First-principles data

KCaGd2Y3O5Br2Cl4 [Cm] by hybrid DFT (HSE06) => enthalpy of formation -2.87 eV atom⁻¹
Zn₂Ni₂O₅ [Pc] by r²SCAN+U => enthalpy of formation -1.24 eV atom⁻¹
MgCr(O₂)(PO₄) [C2/m] by r²SCAN+U => enthalpy of formation -2.29 eV atom⁻¹
LiCo₂O₄ spinel by DFT (r2SCAN) => enthalpy of formation -1.52 eV atom⁻¹